Calculated properties

(0 0 1) NiWO4 surface (space group P2/c), 5.0 Å thick layer | revPBE | magnetization M: 0.33 Bohr magnetons per atom
Ge5C (space group Imm2), (100) surface, 7.6 Å film | PET-OMat-S (machine-learned potential) | surface energy γ: 0.83 J m-2
rock salt HfN (space group Fm-3m), Zr substitutional on Hf (ZrHf), 6.25% Zr doping | DFT (PBE) | DOS near EF (about ±0.4 eV): 0.302 states/eV per atom
Ru3Sb (space group Pm-3m), neutral Ru vacancy (VRu), periodic cell with 32 atoms | DFT (r2SCAN) | DOS near EF (about ±0.4 eV): 1.495 states/eV per atom
(1 0 0) FeNiGeSi surface (space group P2_1), 13.6 Å thick layer | DFT (PBE) (remark: doubtful) | work function: 4.47 eV
BiSbTe3 (space group C2/m) | PET-OMat-S+D3(BJ) (machine-learned potential) | ΔEf: -0.17 eV per atom
Li3Ga2AlO6 (space group C2/m) | DFT (LDA) | ΔEf: -2.59 eV per atom
Ir2P (space group Fm-3m) | DFT (PBE) | DOS near EF (about ±0.2 eV): 0.306 states/eV per atom | average electron speed at the Fermi level: 9.747 10⁵ m/s
HfTiNb2N4 (space group Pmm2), neutral Ti vacancy (VTi), 32-site supercell, all Δμ = 0 relative to the elemental phases | DFT (LDA) (remark: doubtful: it includes the strain energy of another functional's geometry) | ΔEf: 4.50 eV
Sc2MgO4 (space group Fd-3m) | MACE-MPA-0 (machine-learned potential) | ΔEf: -3.43 eV per atom
ordered InSb0.5P0.5 (space group P-4m2) | PBE0 (remark: doubtful: the result may owe much to the strain of another method's geometry) | calculated band gap Eg: 0.00 eV
(0 0 1) alpha-cristobalite SiO2 surface, 5.3 Å thick layer | HSE06@PBE | calculated band gap Eg: 5.25 eV [measured: bulk SiO2 (quartz, P3121): band gap = 9.0 eV (approximate)]